Computed values

According to DFT-HSE06, AlSbI6 (C2/c, no. 15) has a calculated smallest direct band-gap energy E_g,dir of 2.73 eV.